{"compound": "Ga2Al2N3P", "space_group": "Cmm2, No. 35", "method": "r²SCAN", "arithmetic mean of the Voigt and Reuss shear moduli [GPa]": 92.47, "VRH Young's modulus [GPa]": 232.0, "ν_VRH": 0.255, "empirical Vickers hardness estimate [GPa]": 13.96, "longitudinal wave velocity of the polycrystalline aggregate [km/s]": 8.118}
{"compound": "KBaAs", "space_group": "F-43m", "method": "GGA-PBEsol", "arithmetic mean of the Voigt and Reuss shear moduli [GPa]": 11.42, "VRH Young's modulus [GPa]": 29.59, "C11 [GPa]": 45.36, "C12 [GPa]": 13.61, "C44 [GPa]": 9.13}
{"compound": "RuMoSi4C6", "space_group": "P3m1, No. 156", "method": "PET-OMat-S (machine-learned potential)", "arithmetic mean of the Voigt and Reuss shear moduli [GPa]": 99.59, "VRH Young's modulus [GPa]": 257.0, "C11 [GPa]": 334.4, "C12 [GPa]": 112.3, "C13 [GPa]": 134.9, "C33 [GPa]": 421.1}
{"compound": "Re3SnGe2", "space_group": "P6/mmm, No. 191", "method": "GGA-PBEsol", "arithmetic mean of the Voigt and Reuss shear moduli [GPa]": 66.93, "VRH Young's modulus [GPa]": 180.5, "C11 [GPa]": 328.0, "C12 [GPa]": 219.5, "C13 [GPa]": 105.2, "C33 [GPa]": 295.7}
{"compound": "CaIn2Te4", "space_group": "Cccm", "method": "PET-OMAD-S (machine-learned potential)", "arithmetic mean of the Voigt and Reuss shear moduli [GPa]": 12.98, "VRH Young's modulus [GPa]": 33.48, "ν_VRH": 0.290, "longitudinal wave velocity of the polycrystalline aggregate [km/s]": 2.790, "vt (polycrystal) [km/s]": 1.518, "Debye characteristic temperature from elastic data [K]": 157.4}
{"compound": "Pd4GeSi", "space_group": "P4/mmm, No. 123", "method": "GGA-PBEsol", "arithmetic mean of the Voigt and Reuss shear moduli [GPa]": 54.76, "VRH Young's modulus [GPa]": 148.3, "C11 [GPa]": 228.1, "C12 [GPa]": 166.8, "C13 [GPa]": 131.2, "C33 [GPa]": 219.6}
{"compound": "ScZrGa", "space_group": "I4mm, No. 107", "method": "PET-OMat-S (machine-learned potential)", "arithmetic mean of the Voigt and Reuss shear moduli [GPa]": 33.19, "VRH Young's modulus [GPa]": 87.34, "C11 [GPa]": 113.9, "C12 [GPa]": 46.95, "C13 [GPa]": 74.69, "C33 [GPa]": 90.60}
{"compound": "ScNi4Ag", "space_group": "F-43m, No. 216", "method": "GGA-PBEsol", "arithmetic mean of the Voigt and Reuss shear moduli [GPa]": 86.45, "VRH Young's modulus [GPa]": 222.6, "C11 [GPa]": 274.4, "C12 [GPa]": 124.4, "C44 [GPa]": 95.06, "ν_VRH": 0.287}